Relaxed structures from a DFT study of Na at the Σ5 (310)[001] symmetric tilt grain boundary in fcc Cu

They can include metastable forms and reference structures, such as a clean host or a free molecule. Learned potentials proposed many of the starting structures, and made any amorphous part.

A periodic cell (Cu159Na), relaxed in r2SCAN with the first 24 atoms held:
160
Lattice="7.1513 5.6536 0 -7.1513 5.6536 0 0 0 23.2678" pbc="T T T"
Cu 0.894 0.896 0
Cu -4.469 4.713 0
Cu -0.894 4.713 0
Cu 2.682 4.714 0
Cu -2.682 6.549 0
Cu 0.894 6.549 0
Cu 4.47 6.549 0
Cu -0.894 10.367 0
Cu -2.681 3.13 1.147
Cu 0.894 3.131 1.147
Cu -2.682 8.784 1.147
Cu 0.894 8.784 1.147
Cu -0.894 1.404 1.563
Cu -4.469 7.059 1.563
Cu -0.894 7.058 1.563
Cu 2.682 7.058 1.563
Cu -0.894 1.404 21.704
Cu -4.469 7.059 21.704
Cu -0.894 7.058 21.704
Cu 2.682 7.058 21.704
Cu -2.681 3.13 22.12
Cu 0.894 3.131 22.12
Cu -2.682 8.784 22.12
Cu 0.894 8.784 22.12
Cu -6.256 5.357 2.094
Cu -2.682 5.357 2.094
Cu 0.893 5.357 2.094
Cu 4.47 5.357 2.092
Cu -4.469 3.697 2.699
Cu -0.894 3.697 2.699
Cu 2.68 3.697 2.698
Cu -0.892 9.35 2.698
Cu 0.893 1.955 3.283
Cu -2.682 7.607 3.285
Cu 0.894 7.609 3.284
Cu 4.47 7.608 3.282
Cu -4.467 5.932 3.821
Cu -0.894 5.932 3.821
Cu 2.681 5.933 3.818
Cu 6.26 5.933 3.818
Cu -2.681 4.241 4.381
Cu 0.892 4.242 4.381
Cu 4.471 4.241 4.37
Cu 0.899 9.896 4.381
Cu -0.896 2.543 4.96
Cu 2.682 2.541 4.959
Cu -0.89 8.195 4.959
Cu 2.688 8.197 4.959
Cu 0.895 0.843 5.524
Cu -2.68 6.493 5.531
Cu 0.896 6.496 5.524
Cu 4.471 6.493 5.522
Cu -4.46 4.81 6.084
Cu -0.898 4.81 6.084
Cu 2.688 4.805 6.07
Cu -0.895 10.459 6.069
Cu -2.68 3.114 6.649
Cu 0.89 3.108 6.639
Cu -2.68 8.763 6.628
Cu 0.902 8.762 6.639
Cu -0.905 1.404 7.217
Cu -4.465 7.067 7.224
Cu -0.892 7.066 7.223
Cu 2.698 7.058 7.217
Cu -6.261 5.369 7.764
Cu -2.678 5.386 7.818
Cu 0.903 5.369 7.764
Cu 4.472 5.356 7.79
Cu -4.457 3.691 8.329
Cu -0.9 3.691 8.329
Cu 2.685 3.697 8.312
Cu -0.89 9.35 8.311
Cu 0.872 1.948 8.878
Cu 0.923 7.603 8.877
Cu 4.473 7.59 8.912
Cu -2.678 7.651 8.902
Cu 2.697 5.93 9.509
Cu 6.249 5.929 9.509
Cu -4.486 5.959 9.506
Cu -0.868 5.96 9.507
Cu 0.876 4.28 10.012
Cu 0.921 9.935 10.012
Cu -2.678 4.203 10.055
Cu 4.473 4.221 10.099
Cu -0.878 2.484 10.479
Cu 2.567 2.581 10.457
Cu 2.673 8.139 10.48
Cu -0.77 8.236 10.458
Cu 0.955 0.926 11.633
Cu -4.502 4.672 11.632
Cu -0.851 4.671 11.632
Cu 2.648 4.778 11.631
Cu 0.841 6.579 11.637
Cu 4.473 6.578 11.634
Na -2.677 6.701 11.633
Cu -0.851 10.433 11.632
Cu -0.875 2.486 12.788
Cu 2.569 2.583 12.81
Cu 2.674 8.14 12.788
Cu -0.772 8.237 12.811
Cu -2.676 4.201 13.208
Cu 4.475 4.222 13.166
Cu 0.876 4.282 13.252
Cu 0.922 9.934 13.252
Cu 2.697 5.929 13.756
Cu 6.251 5.929 13.757
Cu -4.487 5.958 13.759
Cu -0.87 5.958 13.759
Cu 0.874 1.949 14.389
Cu 0.923 7.602 14.387
Cu 4.475 7.59 14.352
Cu -2.677 7.652 14.365
Cu -4.457 3.691 14.937
Cu -0.9 3.692 14.937
Cu 2.685 3.698 14.956
Cu -0.89 9.351 14.956
Cu -2.678 5.385 15.447
Cu -6.259 5.369 15.501
Cu 0.904 5.369 15.501
Cu 4.473 5.357 15.475
Cu -0.904 1.405 16.049
Cu -4.465 7.065 16.043
Cu -0.892 7.066 16.042
Cu 2.699 7.058 16.049
Cu -2.679 3.114 16.617
Cu 0.891 3.109 16.628
Cu -2.679 8.764 16.638
Cu 0.904 8.762 16.627
Cu -4.46 4.81 17.183
Cu -0.899 4.81 17.183
Cu 2.688 4.806 17.198
Cu -0.896 10.459 17.198
Cu 0.896 0.843 17.742
Cu -2.679 6.493 17.734
Cu 0.897 6.496 17.741
Cu 4.472 6.493 17.744
Cu -0.896 2.543 18.308
Cu 2.682 2.541 18.308
Cu -0.891 8.195 18.308
Cu 2.687 8.196 18.307
Cu -2.68 4.241 18.886
Cu 0.892 4.242 18.886
Cu 4.471 4.241 18.897
Cu 0.899 9.896 18.886
Cu -4.467 5.932 19.445
Cu -0.894 5.932 19.446
Cu 2.681 5.933 19.45
Cu 6.26 5.933 19.449
Cu 0.895 1.955 19.983
Cu -2.68 7.608 19.981
Cu 0.895 7.61 19.982
Cu 4.471 7.608 19.984
Cu -4.469 3.696 20.569
Cu -0.895 3.697 20.569
Cu 2.68 3.696 20.569
Cu -0.892 9.35 20.569
Cu -6.255 5.357 21.173
Cu -2.68 5.357 21.172
Cu 0.894 5.358 21.172
Cu 4.47 5.357 21.174

A periodic cell (Cu159Na), relaxed in r2SCAN with the first 24 atoms held:
160
Lattice="7.1513 5.6536 0 -7.1513 5.6536 0 0 0 23.2678" pbc="T T T"
Cu 0.894 0.896 0
Cu -4.469 4.713 0
Cu -0.894 4.713 0
Cu 2.682 4.714 0
Cu -2.682 6.549 0
Cu 0.894 6.549 0
Cu 4.47 6.549 0
Cu -0.894 10.367 0
Cu -2.681 3.13 1.147
Cu 0.894 3.131 1.147
Cu -2.682 8.784 1.147
Cu 0.894 8.784 1.147
Cu -0.894 1.404 1.563
Cu -4.469 7.059 1.563
Cu -0.894 7.058 1.563
Cu 2.682 7.058 1.563
Cu -0.894 1.404 21.704
Cu -4.469 7.059 21.704
Cu -0.894 7.058 21.704
Cu 2.682 7.058 21.704
Cu -2.681 3.13 22.12
Cu 0.894 3.131 22.12
Cu -2.682 8.784 22.12
Cu 0.894 8.784 22.12
Cu -6.258 5.348 2.09
Cu -2.681 5.348 2.09
Cu 0.894 5.348 2.09
Cu 4.469 5.347 2.092
Cu -4.47 3.682 2.696
Cu -0.893 3.682 2.697
Cu 2.683 3.679 2.699
Cu -0.893 9.334 2.698
Cu 0.895 1.933 3.279
Cu -2.681 7.585 3.278
Cu 0.893 7.587 3.279
Cu 4.47 7.586 3.27
Cu -4.468 5.905 3.815
Cu -0.893 5.905 3.816
Cu 2.681 5.902 3.815
Cu 6.26 5.902 3.814
Cu -2.681 4.207 4.372
Cu 0.894 4.208 4.372
Cu 4.471 4.2 4.377
Cu 0.896 9.862 4.372
Cu -0.898 2.501 4.943
Cu 2.691 8.154 4.943
Cu 2.688 2.502 4.955
Cu -0.896 8.156 4.954
Cu 0.894 0.795 5.516
Cu 0.895 6.449 5.516
Cu 4.471 6.444 5.498
Cu -2.681 6.45 5.516
Cu -4.46 4.752 6.07
Cu -0.899 4.752 6.071
Cu 2.689 4.751 6.072
Cu -0.896 10.404 6.072
Cu -2.681 3.04 6.636
Cu 0.882 3.052 6.608
Cu 0.91 8.707 6.607
Cu -2.68 8.706 6.665
Cu -0.913 1.347 7.194
Cu -4.456 7.001 7.205
Cu -0.902 7.001 7.204
Cu 2.707 7.002 7.194
Cu -6.248 5.294 7.754
Cu -2.678 5.278 7.771
Cu 0.89 5.294 7.753
Cu 4.471 5.309 7.774
Cu -4.448 3.608 8.33
Cu -0.909 3.606 8.33
Cu 2.672 3.607 8.311
Cu -0.877 9.263 8.311
Cu 0.881 1.897 8.818
Cu 0.914 7.552 8.817
Cu -2.678 7.484 8.925
Cu 4.471 7.518 8.955
Cu -4.469 5.845 9.456
Cu -0.886 5.844 9.455
Cu 2.625 5.901 9.454
Cu 6.32 5.902 9.454
Cu 0.913 4.165 10.016
Cu 0.882 9.822 10.019
Cu -2.678 4.163 10.106
Na 4.475 4.088 10.354
Cu 2.527 2.343 10.473
Cu -0.844 2.437 10.501
Cu -0.729 7.995 10.474
Cu 2.638 8.091 10.5
Cu -4.513 4.787 11.607
Cu -0.838 4.786 11.606
Cu -2.675 6.621 11.598
Cu 2.51 4.933 11.677
Cu -0.715 10.591 11.678
Cu 4.474 6.694 11.778
Cu 0.947 1.049 11.89
Cu 0.852 6.704 11.891
Cu -0.893 2.607 12.802
Cu 2.744 2.68 12.753
Cu -0.947 8.335 12.751
Cu 2.692 8.262 12.802
Cu -2.675 4.323 13.167
Cu 4.474 4.421 13.211
Cu 0.866 4.308 13.281
Cu 0.932 9.964 13.278
Cu -4.432 6.042 13.709
Cu -0.922 6.042 13.708
Cu 2.67 6.039 13.792
Cu 6.277 6.038 13.793
Cu 0.931 2.034 14.349
Cu -2.676 7.711 14.345
Cu 0.867 7.689 14.348
Cu 4.474 7.685 14.366
Cu -4.445 3.765 14.948
Cu -0.91 3.765 14.948
Cu 2.697 3.772 14.945
Cu -0.9 9.427 14.944
Cu -6.233 5.444 15.486
Cu -2.677 5.443 15.456
Cu 0.879 5.445 15.487
Cu 4.474 5.449 15.5
Cu -0.88 1.477 16.049
Cu -4.453 7.125 16.033
Cu -0.902 7.126 16.034
Cu 2.676 7.131 16.049
Cu -2.678 3.164 16.631
Cu 0.901 3.166 16.614
Cu -2.678 8.822 16.624
Cu 0.894 8.819 16.613
Cu -4.46 4.859 17.187
Cu -0.898 4.859 17.187
Cu 2.679 4.864 17.188
Cu -0.887 10.518 17.188
Cu 0.906 0.89 17.738
Cu -2.678 6.539 17.736
Cu 0.889 6.544 17.738
Cu 4.472 6.545 17.745
Cu -0.888 2.583 18.31
Cu 2.685 2.584 18.304
Cu -0.893 8.238 18.305
Cu 2.679 8.238 18.31
Cu -2.68 4.274 18.89
Cu 0.894 4.275 18.883
Cu 4.471 4.278 18.884
Cu 0.897 9.929 18.883
Cu -4.467 5.96 19.446
Cu -0.894 5.96 19.446
Cu 2.68 5.961 19.445
Cu 6.261 5.961 19.445
Cu 0.897 1.978 19.982
Cu -2.68 7.632 19.98
Cu 0.893 7.632 19.982
Cu 4.471 7.631 19.983
Cu -4.47 3.715 20.573
Cu -0.893 3.715 20.573
Cu 2.682 3.715 20.57
Cu -0.893 9.369 20.571
Cu -6.256 5.367 21.171
Cu -2.68 5.367 21.172
Cu 0.895 5.367 21.171
Cu 4.471 5.367 21.17

A periodic cell (Cu160Na), relaxed in r2SCAN with the first 24 atoms held:
161
Lattice="7.1513 5.6536 0 -7.1513 5.6536 0 0 0 23.2678" pbc="T T T"
Cu 0.894 0.896 0
Cu -4.469 4.713 0
Cu -0.894 4.713 0
Cu 2.682 4.714 0
Cu -2.682 6.549 0
Cu 0.894 6.549 0
Cu 4.47 6.549 0
Cu -0.894 10.367 0
Cu -2.681 3.13 1.147
Cu 0.894 3.131 1.147
Cu -2.682 8.784 1.147
Cu 0.894 8.784 1.147
Cu -0.894 1.404 1.563
Cu -4.469 7.059 1.563
Cu -0.894 7.058 1.563
Cu 2.682 7.058 1.563
Cu -0.894 1.404 21.704
Cu -4.469 7.059 21.704
Cu -0.894 7.058 21.704
Cu 2.682 7.058 21.704
Cu -2.681 3.13 22.12
Cu 0.894 3.131 22.12
Cu -2.682 8.784 22.12
Cu 0.894 8.784 22.12
Cu -6.256 5.335 2.084
Cu -2.679 5.334 2.082
Cu 0.893 5.332 2.075
Cu 4.474 5.331 2.074
Cu -4.468 3.656 2.688
Cu -0.897 3.657 2.684
Cu 2.684 3.651 2.686
Cu -0.886 9.31 2.685
Cu 0.892 1.899 3.263
Cu 0.9 7.548 3.256
Cu 4.466 7.545 3.251
Cu -2.673 7.55 3.263
Cu -4.462 5.858 3.797
Cu -0.888 5.856 3.803
Cu 2.684 5.852 3.783
Cu 6.256 5.855 3.802
Cu 0.889 4.153 4.341
Cu 4.481 4.151 4.339
Cu -2.683 4.144 4.358
Cu 0.904 9.799 4.362
Cu -0.923 2.437 4.907
Cu 2.692 2.438 4.918
Cu -0.866 8.094 4.918
Cu 2.692 8.081 4.92
Cu 0.896 0.721 5.461
Cu -2.669 6.378 5.474
Cu 0.92 6.372 5.474
Cu 4.447 6.372 5.473
Cu -4.452 4.643 6.046
Cu -0.904 4.639 6.049
Cu 2.693 4.665 6.023
Cu -0.891 10.306 6.048
Cu 0.874 2.948 6.535
Cu -2.657 8.624 6.572
Cu 0.957 8.606 6.632
Cu -2.73 2.943 6.661
Cu -0.941 1.257 7.104
Cu -4.457 6.871 7.15
Cu -0.836 6.904 7.114
Cu 2.685 6.936 7.204
Cu -6.226 5.179 7.628
Cu 0.912 5.113 7.651
Cu -2.683 5.166 7.662
Cu 4.449 5.153 7.704
Cu 2.677 3.421 8.269
Cu -0.802 9.099 8.341
Cu -0.97 3.394 8.38
Cu -4.446 3.607 8.636
Cu 0.88 1.826 8.685
Cu -2.629 7.447 8.685
Cu 0.89 7.412 8.883
Cu 4.45 7.35 8.949
Cu -0.79 5.57 9.206
Cu 6.277 5.68 9.2
Cu 2.588 5.597 9.268
Cu -5.729 5.502 9.93
Cu -3.108 5.529 9.989
Cu 0.968 3.885 10.232
Na 4.491 3.938 10.44
Cu -4.498 7.568 10.367
Cu -0.69 1.983 10.504
Cu -1.023 7.451 10.519
Cu 2.638 7.535 10.551
Cu -2.649 3.365 10.896
Cu 0.773 9.048 10.862
Cu -0.949 5.039 11.537
Cu 2.548 5.208 11.638
Cu 6.483 5.239 11.588
Cu -4.476 4.91 11.785
Cu 4.529 6.746 11.991
Cu 1.042 1.195 12.111
Cu -2.771 6.787 12.109
Cu 0.785 6.802 12.066
Cu 2.694 2.908 12.638
Cu -0.876 2.789 12.716
Cu -0.939 8.516 12.685
Cu 2.681 8.372 12.761
Cu 0.84 4.471 13.2
Cu 4.491 4.541 13.218
Cu -2.651 4.424 13.276
Cu 0.882 10.085 13.303
Cu 2.668 6.149 13.829
Cu -0.934 6.168 13.779
Cu 6.291 6.174 13.815
Cu -4.461 6.178 13.857
Cu -2.668 2.144 14.375
Cu 0.913 2.2 14.38
Cu 0.866 7.813 14.383
Cu -2.695 7.871 14.356
Cu 2.679 3.876 14.926
Cu -4.463 3.854 14.953
Cu -0.89 3.856 14.957
Cu -0.908 9.523 14.957
Cu -6.251 5.546 15.515
Cu -2.679 5.547 15.502
Cu 0.875 5.535 15.485
Cu 4.475 5.542 15.507
Cu -0.887 1.568 16.075
Cu -4.464 7.238 16.084
Cu -0.909 7.224 16.059
Cu 2.677 7.22 16.065
Cu -2.681 3.246 16.635
Cu 0.898 3.254 16.643
Cu -2.689 8.909 16.639
Cu 0.888 8.903 16.633
Cu -4.468 4.932 17.198
Cu -0.899 4.933 17.198
Cu 2.675 4.935 17.188
Cu -0.895 10.589 17.203
Cu 0.885 6.607 17.743
Cu 0.896 0.957 17.758
Cu -2.684 6.61 17.755
Cu 4.466 6.609 17.754
Cu -0.895 2.644 18.326
Cu 2.681 2.648 18.335
Cu -0.898 8.298 18.323
Cu 2.677 8.296 18.321
Cu -2.684 4.323 18.896
Cu 0.891 4.328 18.898
Cu 4.467 4.329 18.897
Cu 0.893 9.978 18.895
Cu 2.677 6 19.448
Cu -4.47 5.999 19.453
Cu -0.897 6 19.452
Cu 6.256 6 19.453
Cu 0.893 2.012 19.991
Cu -2.681 7.665 19.989
Cu 0.892 7.663 19.985
Cu 4.467 7.664 19.988
Cu -4.471 3.743 20.585
Cu -0.896 3.744 20.587
Cu 2.68 3.747 20.589
Cu -0.894 9.397 20.586
Cu -6.257 5.382 21.175
Cu -2.683 5.382 21.175
Cu 0.892 5.382 21.176
Cu 4.469 5.381 21.176

A periodic cell (Cu159Na), relaxed in r2SCAN with the first 24 atoms held:
160
Lattice="7.1513 5.6536 0 -7.1513 5.6536 0 0 0 23.2678" pbc="T T T"
Cu 0.894 0.896 0
Cu -4.469 4.713 0
Cu -0.894 4.713 0
Cu 2.682 4.714 0
Cu -2.682 6.549 0
Cu 0.894 6.549 0
Cu 4.47 6.549 0
Cu -0.894 10.367 0
Cu -2.681 3.13 1.147
Cu 0.894 3.131 1.147
Cu -2.682 8.784 1.147
Cu 0.894 8.784 1.147
Cu -0.894 1.404 1.563
Cu -4.469 7.059 1.563
Cu -0.894 7.058 1.563
Cu 2.682 7.058 1.563
Cu -0.894 1.404 21.704
Cu -4.469 7.059 21.704
Cu -0.894 7.058 21.704
Cu 2.682 7.058 21.704
Cu -2.681 3.13 22.12
Cu 0.894 3.131 22.12
Cu -2.682 8.784 22.12
Cu 0.894 8.784 22.12
Cu -6.253 5.357 2.088
Cu -2.678 5.356 2.094
Cu 0.891 5.356 2.094
Cu 4.466 5.357 2.088
Cu -4.466 3.696 2.696
Cu -0.893 3.693 2.7
Cu 2.679 3.697 2.696
Cu -0.894 9.353 2.69
Cu 0.894 1.954 3.28
Cu -2.68 7.607 3.281
Cu 0.893 7.607 3.28
Cu 4.47 7.607 3.28
Cu -4.463 5.93 3.815
Cu -0.892 5.927 3.823
Cu 2.678 5.93 3.815
Cu 6.259 5.933 3.806
Cu -2.677 4.235 4.382
Cu 0.892 4.235 4.383
Cu 4.469 4.242 4.366
Cu 0.897 9.897 4.365
Cu -0.891 8.197 4.946
Cu -0.892 2.536 4.962
Cu 2.684 2.538 4.952
Cu 2.685 8.192 4.952
Cu 0.896 0.839 5.51
Cu -2.679 6.492 5.522
Cu 0.894 6.492 5.522
Cu 4.471 6.491 5.511
Cu -4.464 4.802 6.07
Cu -0.891 4.794 6.088
Cu 2.682 4.802 6.069
Cu -0.89 10.47 6.054
Cu -2.679 8.779 6.614
Cu 0.896 8.779 6.613
Cu -2.687 3.092 6.65
Cu 0.902 3.092 6.65
Cu -0.891 1.4 7.222
Cu -4.475 7.056 7.206
Cu -0.891 7.066 7.203
Cu 2.694 7.055 7.205
Cu -2.692 5.344 7.776
Cu 0.91 5.345 7.776
Cu -6.242 5.39 7.767
Cu 4.461 5.389 7.766
Cu -0.889 3.625 8.319
Cu -4.474 3.697 8.333
Cu 2.692 3.697 8.332
Cu -0.89 9.377 8.299
Cu -2.68 7.622 8.803
Cu 0.901 7.623 8.801
Cu 0.938 1.95 8.95
Cu 4.433 7.604 8.95
Cu -0.891 5.823 9.388
Cu -4.401 5.963 9.539
Cu 2.623 5.963 9.538
Cu 6.261 5.975 9.49
Cu 4.478 4.354 10.004
Cu 0.894 10.01 10.007
Cu -2.699 4.222 10.093
Cu 0.92 4.221 10.094
Cu -0.89 2.526 10.488
Cu 2.81 2.525 10.485
Cu 2.562 8.177 10.486
Na -0.888 8.052 10.654
Cu 0.961 1.001 11.585
Cu -4.531 4.711 11.641
Cu 2.756 4.714 11.641
Cu -0.888 4.81 11.607
Cu 4.412 6.659 11.589
Cu -0.89 10.584 11.656
Cu -2.822 6.466 11.895
Cu 1.043 6.466 11.901
Cu -0.887 2.509 12.78
Cu 2.686 2.523 12.797
Cu 2.687 8.177 12.798
Cu -0.887 8.209 13
Cu -2.679 4.227 13.195
Cu 0.903 4.227 13.195
Cu 4.511 4.246 13.233
Cu 0.864 9.899 13.23
Cu -0.89 5.932 13.744
Cu -4.505 5.926 13.765
Cu 2.726 5.927 13.766
Cu 6.262 5.957 13.809
Cu 0.897 1.96 14.362
Cu -2.715 7.591 14.387
Cu 0.938 7.592 14.389
Cu 4.477 7.613 14.361
Cu -4.465 3.692 14.947
Cu -0.889 3.686 14.933
Cu 2.686 3.692 14.947
Cu -0.889 9.383 15.032
Cu -6.247 5.374 15.506
Cu -2.679 5.358 15.476
Cu 0.9 5.358 15.476
Cu 4.469 5.375 15.507
Cu -0.89 7.058 16.036
Cu -0.89 1.412 16.062
Cu -4.475 7.057 16.057
Cu 2.696 7.057 16.057
Cu -2.676 3.106 16.627
Cu 0.896 3.106 16.628
Cu -2.687 8.759 16.638
Cu 0.907 8.758 16.639
Cu -4.462 4.804 17.197
Cu -0.891 4.805 17.182
Cu 2.68 4.803 17.197
Cu -0.891 10.472 17.227
Cu -2.677 6.491 17.737
Cu 0.895 6.491 17.737
Cu 0.898 0.842 17.756
Cu 4.471 6.496 17.756
Cu -0.892 2.543 18.316
Cu 2.682 2.54 18.316
Cu -0.892 8.193 18.307
Cu 2.685 8.194 18.316
Cu -2.677 4.24 18.889
Cu 0.892 4.24 18.889
Cu 4.467 4.239 18.896
Cu 0.899 9.893 18.897
Cu -0.892 5.931 19.445
Cu -4.465 5.931 19.452
Cu 2.679 5.931 19.451
Cu 6.259 5.935 19.462
Cu 0.896 1.956 19.988
Cu -2.679 7.607 19.983
Cu 0.893 7.607 19.983
Cu 4.47 7.609 19.989
Cu -4.468 3.697 20.573
Cu -0.894 3.698 20.573
Cu 2.68 3.697 20.572
Cu -0.894 9.35 20.571
Cu -6.255 5.357 21.176
Cu -2.679 5.357 21.174
Cu 0.893 5.358 21.174
Cu 4.469 5.357 21.175

A periodic cell (Cu159Na), relaxed in r2SCAN with the first 24 atoms held:
160
Lattice="7.1513 5.6536 0 -7.1513 5.6536 0 0 0 23.2678" pbc="T T T"
Cu 0.894 0.896 0
Cu -4.469 4.713 0
Cu -0.894 4.713 0
Cu 2.682 4.714 0
Cu -2.682 6.549 0
Cu 0.894 6.549 0
Cu 4.47 6.549 0
Cu -0.894 10.367 0
Cu -2.681 3.13 1.147
Cu 0.894 3.131 1.147
Cu -2.682 8.784 1.147
Cu 0.894 8.784 1.147
Cu -0.894 1.404 1.563
Cu -4.469 7.059 1.563
Cu -0.894 7.058 1.563
Cu 2.682 7.058 1.563
Cu -0.894 1.404 21.704
Cu -4.469 7.059 21.704
Cu -0.894 7.058 21.704
Cu 2.682 7.058 21.704
Cu -2.681 3.13 22.12
Cu 0.894 3.131 22.12
Cu -2.682 8.784 22.12
Cu 0.894 8.784 22.12
Cu -6.251 5.36 2.089
Cu -2.676 5.356 2.096
Cu 0.888 5.357 2.097
Cu 4.463 5.359 2.088
Cu -4.462 3.698 2.696
Cu -0.893 3.692 2.705
Cu 2.676 3.698 2.697
Cu -0.893 9.362 2.681
Cu 0.893 1.954 3.284
Cu -2.682 7.612 3.281
Cu 0.895 7.613 3.281
Cu 4.47 7.607 3.283
Cu -4.46 5.933 3.818
Cu -0.892 5.93 3.826
Cu 2.674 5.933 3.818
Cu 6.258 5.939 3.813
Cu -2.672 4.236 4.389
Cu 0.885 4.235 4.39
Cu 4.466 4.252 4.36
Cu 0.9 9.906 4.359
Cu -0.891 8.216 4.928
Cu -0.893 2.535 4.974
Cu 2.677 2.544 4.956
Cu 2.69 8.197 4.957
Cu 0.904 0.843 5.526
Cu -2.676 6.501 5.519
Cu 0.89 6.499 5.52
Cu 4.461 6.496 5.526
Cu -4.456 4.807 6.069
Cu -0.892 4.8 6.111
Cu 2.673 4.805 6.069
Cu -0.891 10.479 6.056
Cu -2.688 8.794 6.599
Cu 0.905 8.794 6.6
Cu -2.679 3.09 6.667
Cu 0.894 3.09 6.668
Cu -0.89 1.386 7.235
Cu -4.448 7.068 7.224
Cu -0.891 7.099 7.167
Cu 2.665 7.067 7.225
Cu -6.219 5.381 7.777
Cu -2.673 5.365 7.772
Cu 0.891 5.366 7.773
Cu 4.437 5.38 7.777
Cu -0.892 3.623 8.349
Cu -4.438 3.712 8.342
Cu 2.657 3.712 8.344
Cu -0.891 9.394 8.279
Cu -2.67 7.739 8.822
Cu 0.889 7.739 8.823
Cu 0.954 1.905 8.96
Cu 4.416 7.559 8.959
Cu 6.261 5.947 9.479
Cu -4.333 5.953 9.537
Cu 2.553 5.954 9.539
Na -0.891 6.019 9.714
Cu -2.713 4.094 10.129
Cu 0.933 4.093 10.131
Cu 4.445 4.362 10.056
Cu 0.927 10.017 10.054
Cu -0.89 2.462 10.497
Cu 2.833 2.5 10.514
Cu 2.538 8.155 10.514
Cu -0.886 8.437 10.486
Cu 0.981 0.977 11.595
Cu 4.392 6.631 11.592
Cu -0.887 4.596 11.749
Cu -4.451 4.756 11.654
Cu 2.673 4.758 11.654
Cu -0.889 10.577 11.663
Cu -2.707 6.562 11.905
Cu 0.927 6.566 11.902
Cu -0.887 2.417 12.807
Cu 2.668 2.529 12.812
Cu -0.891 8.19 12.771
Cu 2.707 8.182 12.812
Cu 4.482 4.247 13.202
Cu 0.892 9.898 13.201
Cu -2.692 4.224 13.254
Cu 0.916 4.225 13.255
Cu -0.89 5.95 13.749
Cu -4.483 5.94 13.772
Cu 2.703 5.94 13.772
Cu 6.262 5.912 13.832
Cu 0.899 1.942 14.382
Cu -2.677 7.611 14.364
Cu 0.899 7.611 14.363
Cu 4.476 7.596 14.381
Cu -0.89 3.682 14.936
Cu -0.89 9.325 14.947
Cu -4.474 3.686 14.957
Cu 2.695 3.687 14.958
Cu -6.25 5.354 15.497
Cu -2.676 5.367 15.487
Cu 0.897 5.367 15.487
Cu 4.471 5.355 15.498
Cu -0.89 7.052 16.047
Cu -0.89 1.405 16.066
Cu -4.464 7.054 16.053
Cu 2.684 7.055 16.053
Cu -2.678 3.105 16.629
Cu 0.898 3.105 16.629
Cu -2.676 8.75 16.631
Cu 0.894 8.75 16.631
Cu -4.466 4.801 17.197
Cu -0.891 4.799 17.189
Cu 2.683 4.801 17.198
Cu -0.891 10.452 17.195
Cu 0.898 0.837 17.747
Cu -2.678 6.487 17.745
Cu 0.895 6.487 17.745
Cu 4.471 6.49 17.747
Cu -0.892 2.54 18.314
Cu 2.684 2.537 18.312
Cu -0.892 8.188 18.312
Cu 2.682 8.191 18.311
Cu -2.68 4.237 18.891
Cu 0.895 4.237 18.891
Cu 4.472 4.237 18.891
Cu 0.895 9.891 18.89
Cu -0.893 5.928 19.449
Cu 6.258 5.929 19.449
Cu -4.468 5.929 19.451
Cu 2.682 5.929 19.451
Cu 0.895 1.953 19.985
Cu -2.68 7.606 19.985
Cu 0.895 7.606 19.985
Cu 4.47 7.606 19.985
Cu -4.47 3.695 20.57
Cu -0.894 3.696 20.572
Cu 2.682 3.695 20.57
Cu -0.894 9.349 20.57
Cu -6.256 5.357 21.174
Cu -2.681 5.356 21.174
Cu 0.896 5.357 21.174
Cu 4.471 5.356 21.174
